Computed values

[PET-MAD-S 1.6 (machine-learned potential)] ordered SiAs₀.₅P₀.₅ (space group Amm2): lowest optical phonon at the zone centre (negative if imaginary) = 75.28 cm⁻¹
[MACE-MPA-0 (machine-learned potential)] ScLaRu₂O₆ (space group C2/m): lowest optical phonon at the zone centre (negative if imaginary) = -262.1 cm⁻¹
[PBEsol] Mg₃WN₄ (space group I4̄2m): lowest optical phonon at the zone centre (negative if imaginary) = 235.4 cm⁻¹
[rVV10] PtMoSe₄ (space group C2/m): lowest optical phonon at the zone centre (negative if imaginary) = -40.15 cm⁻¹
[PBEsol] ordered Hg₀.₂Cd₀.₈Se (space group I4̄): lowest optical phonon at the zone centre (negative if imaginary) = 34.70 cm⁻¹
[PBEsol] Na₃TaSeTe₃ (space group R3m): lowest optical phonon at the zone centre (negative if imaginary) = 55.09 cm⁻¹
[PBEsol+D3(BJ)] RbMgAs (space group P4/nmm): lowest optical phonon at the zone centre (negative if imaginary) = 74.08 cm⁻¹
[PBEsol] Ta₂NbMo₅ (space group I4/mmm): lowest optical phonon at the zone centre (negative if imaginary) = 127.1 cm⁻¹
[PET-MAD-S 1.6 (machine-learned potential)] Be₂Zn₃SSe₄ (space group I4̄m2): lowest optical phonon at the zone centre (negative if imaginary) = 61.69 cm⁻¹
[PBEsol] LiAu₄ (space group Immm): lowest optical phonon at the zone centre (negative if imaginary) = 34.88 cm⁻¹
[MACE-MPA-0 (machine-learned potential)] IrCo2Pt2 (space group P4/n): lowest optical phonon at the zone centre (negative if imaginary) = 71.58 cm⁻¹
[r2SCAN+rVV10] CS₂ (carbon bisulfide) (space group P4₂/mnm), at 1 GPa: lowest optical phonon at the zone centre (negative if imaginary) = 73.55 cm⁻¹
[PET-OMat-S (machine-learned potential)] MnFe₂PtNi₂ (space group C2/m): lowest optical phonon at the zone centre (negative if imaginary) = 117.7 cm⁻¹
[LDA] Pb₂As₂S₃Po₂ (space group P3̄m1): lowest optical phonon at the zone centre (negative if imaginary) = 26.02 cm⁻¹
[PBEsol] WFe2Ni (space group P4/mmm): lowest optical phonon at the zone centre (negative if imaginary) = 156.9 cm⁻¹
[PBEsol] Mo₂OsTe₄ (space group P1̄): lowest optical phonon at the zone centre (negative if imaginary) = 67.88 cm⁻¹
[SevenNet-0 (machine-learned potential)] V₄Ni (space group Fmmm): lowest optical phonon at the zone centre (negative if imaginary) = 69.54 cm⁻¹
[PET-OMat-S (machine-learned potential)] NaInS₂ (space group I4̄2d): lowest optical phonon at the zone centre (negative if imaginary) = 76.67 cm⁻¹
[r²SCAN] Pd₂ZrPb₃ (space group Fmm2): lowest optical phonon at the zone centre (negative if imaginary) = 42.26 cm⁻¹
[PET-OMat-S (machine-learned potential)] Cr₄NbGa₃ (space group I4/mmm): lowest optical phonon at the zone centre (negative if imaginary) = 126.9 cm⁻¹
[PBEsol] ordered Mg₀.₂₅Hg₀.₇₅Se₀.₅Te₀.₅ (space group Cmmm): lowest optical phonon at the zone centre (negative if imaginary) = -68.54 cm⁻¹, reflectance at 589 nm = 49.34 %, refractive index at 589 nm = 4.292, extinction coefficient at 589 nm = 2.425, refractive index at 193 nm = 1.181, extinction coefficient at 193 nm = 1.620
[MACE-MPA-0 (machine-learned potential)] Mn5Ga2C3 (space group R-3m): lowest optical phonon at the zone centre (negative if imaginary) = 58.79 cm⁻¹
[PBEsol] InGa₃AsBi₃ (space group Amm2): lowest optical phonon at the zone centre (negative if imaginary) = 23.93 cm⁻¹
[PET-OMat-S (machine-learned potential)] Ag₃TaSSe₃ (space group R3m): lowest optical phonon at the zone centre (negative if imaginary) = 40.27 cm⁻¹
[r²SCAN] Sb₂SSe₂ (space group Cc) (remark: doubtful: it relaxed to a cell whose proportions differ from the given one's by over 8%): lowest optical phonon at the zone centre (negative if imaginary) = 20.25 cm⁻¹
[EAM (force field)] Ta₃FePd (space group Cmme): lowest optical phonon at the zone centre (negative if imaginary) = 28.57 cm⁻¹
[SevenNet-l3i5 (machine-learned potential)] Cu₃NiTe₄ (space group P4̄3m): lowest optical phonon at the zone centre (negative if imaginary) = 20.18 cm⁻¹
[PBEsol] CsCl-type AgSc, -1% biaxial strain in the (001) plane: lowest optical phonon at the zone centre (negative if imaginary) = 168.8 cm⁻¹
[SevenNet-0 (machine-learned potential)] FeIn3 (space group P42/mnm) (remark: doubtful: it relaxed to a cell whose proportions differ from the given one's by over 8%): lowest optical phonon at the zone centre (negative if imaginary) = 17.83 cm⁻¹
[SevenNet-0 (machine-learned potential)] CdCr₂TiO₆ (space group R3): lowest optical phonon at the zone centre (negative if imaginary) = 89.94 cm⁻¹
[rVV10] InSbS₃ (space group P3m1): lowest optical phonon at the zone centre (negative if imaginary) = 45.25 cm⁻¹
[HSE06] TaIr (space group Pnma) (remark: doubtful: it relaxed to a cell whose proportions differ from the given one's by over 8%): lowest optical phonon at the zone centre (negative if imaginary) = 63.50 cm⁻¹